TaP (I4₁md), isolated [100] nanowire with a diameter of 0.98 nm, made, 16 atoms per unit cell, composition Ta₈P₈, T = 300 K, transport along the wire axis by r²SCAN (remark: not checked against measurements; magnetic here, unlike the bulk, perhaps spuriously) -> ballistic Landauer conductance at μ − E_F = -0.2 eV 1.48 G₀, ballistic Landauer conductance at μ − E_F = -0.1 eV 2.27 G₀, ballistic Landauer conductance at μ − E_F = +0.1 eV 1.62 G₀, ballistic Landauer conductance at μ − E_F = +0.2 eV 2.60 G₀
CoSi (P2₁3), isolated [110] nanowire with a diameter of 1 nm, made, 46 atoms per unit cell, composition Co₂₃Si₂₃, T = 300 K, transport along the wire axis by r²SCAN (remark: not checked against measurements; magnetic here, unlike the bulk, perhaps spuriously) -> ballistic Landauer conductance 1.43 G₀, ballistic conductance normalised to cross-sectional area 0.142 ×10¹⁵ S/m², ballistic conductance per area normalized to the bulk value 2.16, conductivity relative to bulk at the same constant relaxation time 1.42, majority-spin fraction of the ballistic conductance 46 %
Ru₂Si (Pnma), isolated [010] nanowire with a diameter of 0.45 nm, made, 5 atoms per unit cell, composition Ru₃Si₂, T = 300 K, transport along the wire axis by r²SCAN (remark: not checked against measurements; magnetic here, unlike the bulk, perhaps spuriously; a lower magnetic state may have been missed) -> ballistic Landauer conductance 1.60 G₀, ballistic conductance normalised to cross-sectional area 0.762 ×10¹⁵ S/m², ballistic conductance per area normalized to the bulk value 1.01, conductivity relative to bulk at the same constant relaxation time 1.71, majority-spin fraction of the ballistic conductance 39 %
NbAs (I4₁md), isolated [100] nanowire with a diameter of 1.25 nm, made, 24 atoms per unit cell, composition Nb₁₂As₁₂, T = 300 K, transport along the wire axis by r²SCAN (remark: not checked against measurements; partly reconstructed from the ideal cut; magnetic here, unlike the bulk, perhaps spuriously; functionals differ widely on its moments; its moments gain little, and may vanish with more k-points) -> ballistic Landauer conductance 3.80 G₀, ballistic conductance normalised to cross-sectional area 0.240 ×10¹⁵ S/m², ballistic conductance per area normalized to the bulk value 4.76, conductivity relative to bulk at the same constant relaxation time 2.42, majority-spin fraction of the ballistic conductance 67 %
TiSi₂ (Fddd), isolated [001] nanowire with a diameter of 0.56 nm, made, bulk lattice parameters ordered a < b < c, periodic unit Ti₅Si₁₀ with 15 atoms, at 300 K, I ∥ wire axis by PBEsol on rescaled r2SCAN geometries (remark: not checked against measurements; partly reconstructed from the ideal cut) -> ballistic Landauer conductance 0.858 G₀, ballistic conductance normalised to cross-sectional area 0.273 ×10¹⁵ S/m², ballistic conductance per area normalized to the bulk value 0.506, conductivity relative to bulk at the same constant relaxation time 0.150, majority-spin fraction of the ballistic conductance 47 %
AlNi (Pm3̄m), isolated [111] nanowire with a diameter of 0.65 nm, made, 14 atoms per unit cell, composition Al₇Ni₇, T = 300 K, transport along the wire axis by RPBE on rescaled r2SCAN geometries (remark: not checked against measurements) -> ballistic Landauer conductance at μ − E_F = -0.2 eV 4.99 G₀, ballistic Landauer conductance at μ − E_F = -0.1 eV 4.98 G₀, ballistic Landauer conductance at μ − E_F = +0.1 eV 5.91 G₀, ballistic Landauer conductance at μ − E_F = +0.2 eV 7.57 G₀
Al3Sc (Pm-3m), free-standing 1.31 nm diameter [111] nanowire, 56 atoms per repeat, as Al42Sc14, 300 K, current along the wire by PBEsol on rescaled r2SCAN geometries (remark: not checked against measurements) -> ballistic Landauer conductance 3.51 G₀, ballistic conductance normalised to cross-sectional area 0.203 ×10¹⁵ S/m², ballistic conductance per area normalized to the bulk value 0.369, conductivity relative to bulk at the same constant relaxation time 0.100
WSi2 (I4/mmm), free-standing 1.26 nm diameter [100] nanowire, 30 atoms per repeat, as W10Si20, 300 K, current along the wire by RPBE on rescaled r2SCAN geometries (remark: not checked against measurements) -> ballistic Landauer conductance 5.48 G₀, ballistic conductance normalised to cross-sectional area 0.332 ×10¹⁵ S/m², ballistic conductance per area normalized to the bulk value 2.54, conductivity relative to bulk at the same constant relaxation time 0.935
Co (P6₃/mmc), isolated [0001] nanowire with a diameter of 0.85 nm, made, 22 atoms/cell, 300 K, I ∥ wire axis by RPBE on rescaled PBEsol geometries (remark: not checked against measurements) -> ballistic Landauer conductance at μ − E_F = -0.2 eV 8.66 G₀, ballistic Landauer conductance at μ − E_F = -0.1 eV 6.55 G₀, ballistic Landauer conductance at μ − E_F = +0.1 eV 7.82 G₀, ballistic Landauer conductance at μ − E_F = +0.2 eV 8.27 G₀
AlRh (Pm3̄m), isolated [111] nanowire with a diameter of 0.81 nm, made, 20 atoms per unit cell, composition Al₁₀Rh₁₀, T = 300 K, transport along the wire axis by r²SCAN (remark: not checked against measurements) -> ballistic Landauer conductance at μ − E_F = -0.2 eV 3.73 G₀, ballistic Landauer conductance at μ − E_F = -0.1 eV 3.83 G₀, ballistic Landauer conductance at μ − E_F = +0.1 eV 3.39 G₀, ballistic Landauer conductance at μ − E_F = +0.2 eV 4.93 G₀
Rh (Fm3̄m), isolated [110] nanowire with a diameter of 0.44 nm, made, 3 atoms/cell, 300 K, I ∥ wire axis by r²SCAN (remark: not checked against measurements; the relaxation wasn't fully converged; magnetic here, unlike the bulk, perhaps spuriously) -> ballistic Landauer conductance at μ − E_F = -0.2 eV 4.94 G₀, ballistic Landauer conductance at μ − E_F = -0.1 eV 4.51 G₀, ballistic Landauer conductance at μ − E_F = +0.1 eV 3.50 G₀, ballistic Landauer conductance at μ − E_F = +0.2 eV 3.22 G₀
Ta (Im3̄m), isolated [111] nanowire with a diameter of 0.57 nm, made, 4 atoms/cell, 300 K, I ∥ wire axis by RPBE on rescaled r2SCAN geometries (remark: not checked against measurements; partly reconstructed from the ideal cut) -> ballistic Landauer conductance 5.13 G₀, ballistic conductance normalised to cross-sectional area 1.54 ×10¹⁵ S/m², ballistic conductance per area normalized to the bulk value 0.914, conductivity relative to bulk at the same constant relaxation time 1.05, majority-spin fraction of the ballistic conductance 44 %
Ag (Fm3̄m), isolated [110] nanowire with a diameter of 0.55 nm, made, 4 atoms/cell, 300 K, I ∥ wire axis by RPBE on rescaled r2SCAN geometries (remark: not checked against measurements) -> ballistic Landauer conductance at μ − E_F = -0.2 eV 3.00 G₀, ballistic Landauer conductance at μ − E_F = -0.1 eV 3.00 G₀, ballistic Landauer conductance at μ − E_F = +0.1 eV 3.00 G₀, ballistic Landauer conductance at μ − E_F = +0.2 eV 3.04 G₀
MoSi₂ (I4/mmm), isolated [001] nanowire with a diameter of 0.77 nm, made, 27 atoms per unit cell, composition Mo₉Si₁₈, T = 300 K, transport along the wire axis by RPBE on rescaled r2SCAN geometries (remark: not checked against measurements) -> ballistic Landauer conductance at μ − E_F = -0.2 eV 5.70 G₀, ballistic Landauer conductance at μ − E_F = -0.1 eV 7.30 G₀, ballistic Landauer conductance at μ − E_F = +0.1 eV 3.85 G₀, ballistic Landauer conductance at μ − E_F = +0.2 eV 4.75 G₀
W (Im-3m), free-standing 1.7 nm diameter [100] nanowire, 45 atoms per repeat, 300 K, current along the wire by RPBE on rescaled r2SCAN geometries (remark: not checked against measurements; the k-mesh may miscount a channel) -> ballistic Landauer conductance 26.5 G₀, ballistic conductance normalised to cross-sectional area 0.893 ×10¹⁵ S/m², ballistic conductance per area normalized to the bulk value 0.991, conductivity relative to bulk at the same constant relaxation time 0.533
WC (P6̄m2), isolated [0001] nanowire with a diameter of 1.33 nm, made, 38 atoms per unit cell, composition W₁₉C₁₉, T = 300 K, transport along the wire axis by r²SCAN (remark: not checked against measurements; partly reconstructed from the ideal cut; magnetic here, unlike the bulk, perhaps spuriously; functionals differ widely on its moments; the k-mesh may miscount a channel) -> ballistic Landauer conductance at μ − E_F = -0.2 eV 8.74 G₀, ballistic Landauer conductance at μ − E_F = -0.1 eV 8.41 G₀, ballistic Landauer conductance at μ − E_F = +0.1 eV 9.15 G₀, ballistic Landauer conductance at μ − E_F = +0.2 eV 9.92 G₀
Ir (Fm3̄m), isolated [100] nanowire with a diameter of 0.84 nm, made, 15 atoms/cell, 300 K, I ∥ wire axis by r²SCAN (remark: not checked against measurements; the relaxation wasn't fully converged; magnetic here, unlike the bulk, perhaps spuriously; functionals differ widely on its moments; a lower magnetic state may have been missed) -> ballistic Landauer conductance 6.78 G₀, ballistic conductance normalised to cross-sectional area 0.943 ×10¹⁵ S/m², ballistic conductance per area normalized to the bulk value 0.466, conductivity relative to bulk at the same constant relaxation time 0.186, majority-spin fraction of the ballistic conductance 42 %
Cu (Fm-3m), free-standing 0.48 nm diameter [111] nanowire, 10 atoms per repeat, 300 K, current along the wire by PBEsol on rescaled r2SCAN geometries (remark: not checked against measurements; partly reconstructed from the ideal cut) -> ballistic Landauer conductance 3.00 G₀, ballistic conductance normalised to cross-sectional area 1.27 ×10¹⁵ S/m², ballistic conductance per area normalized to the bulk value 1.13, conductivity relative to bulk at the same constant relaxation time 1.08
TiN (Fm3̄m), isolated [110] nanowire with a diameter of 1.21 nm, made, 36 atoms per unit cell, composition Ti₁₈N₁₈, T = 300 K, transport along the wire axis by PBEsol on rescaled r2SCAN geometries (remark: not checked against measurements) -> ballistic Landauer conductance 5.47 G₀, ballistic conductance normalised to cross-sectional area 0.376 ×10¹⁵ S/m², ballistic conductance per area normalized to the bulk value 0.297, conductivity relative to bulk at the same constant relaxation time 0.104, percentage of ballistic conductance from the spin channel that dominates transport 51 %
TaAs (I4₁md), isolated [110] nanowire with a diameter of 0.8 nm, made, 14 atoms per unit cell, composition Ta₇As₇, T = 300 K, transport along the wire axis by RPBE on rescaled r2SCAN geometries (remark: not checked against measurements; partly reconstructed from the ideal cut; very sensitive to the Fermi level) -> ballistic Landauer conductance 0.902 G₀, ballistic conductance normalised to cross-sectional area 0.137 ×10¹⁵ S/m², ballistic conductance per area normalized to the bulk value 3.15, conductivity relative to bulk at the same constant relaxation time 2.64
Al (Fm3̄m), isolated [100] nanowire with a diameter of 0.45 nm, made, 4 atoms/cell, 300 K, I ∥ wire axis by RPBE on rescaled r2SCAN geometries (remark: not checked against measurements; run without spin, though it may be magnetic) -> ballistic Landauer conductance at μ − E_F = -0.2 eV 3.99 G₀, ballistic Landauer conductance at μ − E_F = -0.1 eV 4.00 G₀, ballistic Landauer conductance at μ − E_F = +0.1 eV 4.00 G₀, ballistic Landauer conductance at μ − E_F = +0.2 eV 3.95 G₀
NiSi (Pnma), isolated [100] nanowire with a diameter of 0.64 nm, made, 14 atoms per unit cell, composition Ni₇Si₇, T = 300 K, transport along the wire axis by PBEsol on rescaled r2SCAN geometries (remark: not checked against measurements; partly reconstructed from the ideal cut; functionals differ widely on its moments) -> ballistic Landauer conductance 1.96 G₀, ballistic conductance normalised to cross-sectional area 0.469 ×10¹⁵ S/m², ballistic conductance per area normalized to the bulk value 0.716, conductivity relative to bulk at the same constant relaxation time 0.190
AlCo (Pm3̄m), isolated [111] nanowire with a diameter of 0.84 nm, made, 24 atoms per unit cell, composition Al₁₂Co₁₂, T = 300 K, transport along the wire axis by r2SCAN on rescaled PBEsol geometries (remark: not checked against measurements) -> ballistic Landauer conductance 3.50 G₀, ballistic conductance normalised to cross-sectional area 0.492 ×10¹⁵ S/m², ballistic conductance per area normalized to the bulk value 1.30, conductivity relative to bulk at the same constant relaxation time 0.785, majority-spin fraction of the ballistic conductance 57 %
Nb (Im-3m), free-standing 1.52 nm diameter [100] nanowire, 33 atoms per repeat, 300 K, current along the wire by PBEsol on rescaled r2SCAN geometries (remark: not checked against measurements; functionals differ widely on its moments; its moments gain little, and may vanish with more k-points; the k-mesh may miscount a channel) -> ballistic Landauer conductance at μ − E_F = -0.2 eV 28.1 G₀, ballistic Landauer conductance at μ − E_F = -0.1 eV 25.2 G₀, ballistic Landauer conductance at μ − E_F = +0.1 eV 23.6 G₀, ballistic Landauer conductance at μ − E_F = +0.2 eV 23.5 G₀